First-principles data

## YMg2Al2 (I4/mmm)
r2SCAN results
R(450 nm): 54 %
R(550 nm): 55 %
R(633 nm): 63 %
R(650 nm): 64 %

## Fr2KGaCl6 (Fm-3m)
r²SCAN+rVV10 results
m_e* (DOS): 0.57 m_0
300 K effective density of conduction-band states N_C: 1.1e+19 cm^-3
energy separation to the next conduction band: 2.13 eV
effective mass (holes): 3.4 m_0
density of states effective mass of holes: 11 m_0
effective DOS N_v (T = 300 K): 9.7e+20 cm^-3

## Ra2NpPuO6 (Fm-3m)
r2SCAN results
average volume per atom: 17.7 A^3/atom

## Ni2Zn3Sn2 (P6_3/mmc)
r2SCAN results
average volume per atom: 16.0 A^3/atom

## ordered Mg0.25Cd0.75O (Cmmm)
r2SCAN results
bulk/shear modulus ratio: 2.45
P-wave velocity V_P: 5.67 km s⁻¹
sound velocity v_T (shear mode): 2.92 km s⁻¹
v_m: 3.27 km s⁻¹
T_Debye: 422 K
minimum lattice thermal conductivity κ_min: 1.2 W m-1 K-1

## AgNiCrF6 (P-31c)
r²SCAN+U shifted to the HSE06 gap results
n_∞: 1.57
clamped-ion dielectric permittivity ε(∞): 2.46
real refractive index (589 nm): 1.58
double refraction at long wavelengths: 0.018
refractive-index anisotropy at 589 nm: 0.018
constringence: 46

## Ca7H12Br2 (P-6)
r²SCAN shifted to the HSE06 gap results
n_∞: 1.97
clamped-ion dielectric permittivity ε(∞): 3.88
real refractive index (589 nm): 2.03
double refraction at long wavelengths: 0.021
refractive-index anisotropy at 589 nm: 0.028
constringence: 22

## WSi (P213)
r2SCAN results
absorptive part of the interband relative permittivity at 0.5 eV: 91
absorptive part of the interband relative permittivity at 0.75 eV: 53
absorptive part of the interband relative permittivity at 1 eV: 27
absorptive part of the interband relative permittivity at 1.25 eV: 23
absorptive part of the interband relative permittivity at 1.5 eV: 14
absorptive part of the interband relative permittivity at 2 eV: 9.6

## BaIrSb2 (Cmcm)
r²SCAN+rVV10 results
mean net atomic charge of Ba from Bader analysis: 1.27 e
mean net atomic charge of Ir from Bader analysis: -1.09 e
mean net atomic charge of Sb from Bader analysis: -0.09 e

## CaAgZnGa2 (I-4m2)
r2SCAN results
remark: metallic, and in good metals electrons carry most of the heat
bulk/shear modulus ratio: 2.54
P-wave velocity V_P: 4.14 km s⁻¹
sound velocity v_T (shear mode): 2.11 km s⁻¹
v_m: 2.36 km s⁻¹
T_Debye: 260 K
minimum lattice thermal conductivity κ_min: 0.64 W m-1 K-1

## Ca2PtGaO6 (P2_1/c)
r2SCAN results
mean net atomic charge of Ca from Bader analysis: 1.60 e
mean net atomic charge of Pt from Bader analysis: 1.76 e
mean net atomic charge of Ga from Bader analysis: 2.02 e
mean net atomic charge of O from Bader analysis: -1.16 e

## Li3Nd3W2O12 (Ia-3d)
r2SCAN results
principal EFG component V_zz at the O site: -1.33 ×10²¹ V/m²
oxygen electric field gradient (EFG) asymmetry parameter: 0.51
magnitude of C_Q(O): 0.822 MHz
highest ν_NQR(O): 0.236 MHz